HISS run on O substituting for C, plus added H, near the SiO2/4H-SiC(11-20) interface, 2.5 Å into the 4H-SiC from interface 1 (remark: one site in one model; includes a wider rearrangement of the stack; the same calculation in HSE06 missed its lab check) finished: Fermi level above the 4H-SiC VBM at which charge states +2 and +1 have equal formation energy = 0.12 eV